Calculated properties

With r2SCAN, we obtain for the (010) surface plane of MoTaV2C4 (C2/m) (film 4.5 angstroms in thickness) a density of states within about 0.2 eV of the Fermi level of 0.646 states/eV per atom. With PW91, we obtain for ZrGa2-type Al2Ti a density of states within about 0.2 eV of the Fermi level of 0.443 states/eV per atom. Calculations on Al2ZnNiZr2 (C2/m) with LDA yield a density of states within about 0.2 eV of the Fermi level of 0.742 states/eV per atom. With optB88-vdW, we obtain for a sheet of PtPdAsI (R3m) (3L) a density of states within about 0.2 eV of the Fermi level of 0.430 states/eV per atom. With LDA, we obtain for a (010) film of iron diantimonide (thickness: approx. 13 Å) (remark: doubtful) a density of states within about 0.2 eV of the Fermi level of 0.808 states/eV per atom. With LDA, we obtain for the (100) surface plane of ε-SnCu3 (Pmmn) (film 6.4 angstroms in thickness) a density of states within about 0.2 eV of the Fermi level of 0.369 states/eV per atom. With PBE+D3(BJ), we obtain for the (11-20) surface plane of ordered Ge0.5Si2.5C (R3m) (film 4.9 angstroms in thickness) a density of states within about 0.2 eV of the Fermi level of 0.271 states/eV per atom. With PBEsol, we obtain for the (001) surface of FeB-type TiSi (Pnma) (9.9 Å film) a density of states within about 0.2 eV of the Fermi level of 0.815 states/eV per atom. Calculations on a (110) film of CoFe (about 8 Å thick, with Ga for the outermost Fe) with PBEsol yield a density of states within about 0.2 eV of the Fermi level of 0.619 states/eV per atom, a spin polarisation near the Fermi level of -16.23 % and a largest spin moment on one atom of 2.640 μB. With revPBE, we obtain for the (0001) surface plane of hexagonal close-packed lutetium (film 5.5 angstroms in thickness) a density of states within about 0.2 eV of the Fermi level of 2.707 states/eV per atom. With LDA, we obtain for the (100) surface plane of Cu2Ni (C2/m) (film 3.8 angstroms in thickness) (remark: doubtful) a density of states within about 0.2 eV of the Fermi level of 1.148 states/eV per atom. With PBE, we obtain for the (110) surface plane of rock salt nickel hydride (film 15.8 angstroms in thickness) (remark: doubtful) a density of states within about 0.2 eV of the Fermi level of 0.511 states/eV per atom. With LDA, we obtain for the (110) surface of Ni3Cd2Sn2 (C2/m) (7.7 Å film) a density of states within about 0.2 eV of the Fermi level of 0.631 states/eV per atom. With PBEsol, we obtain for the (010) surface plane of orthorhombic zirconium ruthenium phosphide (film 5.8 angstroms in thickness) a density of states within about 0.2 eV of the Fermi level of 0.670 states/eV per atom. With PBEsol, we obtain for C54 titanium disilicide a density of states within about 0.2 eV of the Fermi level of 0.373 states/eV per atom. Calculations on the (0001) surface plane of hexagonal cupric sulfide (film 13.5 angstroms in thickness) with PBE+D4 yield a density of states within about 0.2 eV of the Fermi level of 0.225 states/eV per atom. Calculations on the (010) surface plane of NbTiGe4 (Amm2) (film 7.4 angstroms in thickness) with PBE yield a density of states within about 0.2 eV of the Fermi level of 0.515 states/eV per atom. Calculations on the (110) surface plane of Ni2PtFe (Pmmm) (film 6.2 angstroms in thickness) with vdW-DF-cx yield a density of states within about 0.2 eV of the Fermi level of 1.056 states/eV per atom, a spin polarisation near the Fermi level of -62.80 % and a largest spin moment on one atom of 3.025 μB. With PBE+D3(BJ), we obtain for the (10-11) surface plane of Sn4As3 (R-3m) (film 7.0 angstroms in thickness) (remark: doubtful) a density of states within about 0.2 eV of the Fermi level of 0.317 states/eV per atom. With optB88-vdW, we obtain for the (110) surface plane of CuMnAl2 (P4/mmm) (film 8.0 angstroms in thickness) a density of states within about 0.2 eV of the Fermi level of 0.590 states/eV per atom, a spin polarisation near the Fermi level of -12.91 % and a largest spin moment on one atom of 3.022 μB. With PBE, we obtain for the (11-20) surface plane of ordered W0.5Mo0.5N (P3m1) (film 8.8 angstroms in thickness) a density of states within about 0.2 eV of the Fermi level of 0.576 states/eV per atom. With RPBE+D3, we obtain for the (001) surface plane of CrB-type PbBa (film 14.4 angstroms in thickness) a density of states within about 0.2 eV of the Fermi level of 0.550 states/eV per atom. With PBE, we obtain for the (110) surface plane of V2CN (P4/mmm) (film 8.3 angstroms in thickness) a density of states within about 0.2 eV of the Fermi level of 0.810 states/eV per atom. Calculations on the (100) surface of LaSbTe (P4/nmm) (6.5 Å film) with r2SCAN (remark: doubtful) yield a density of states within about 0.2 eV of the Fermi level of 0.715 states/eV per atom.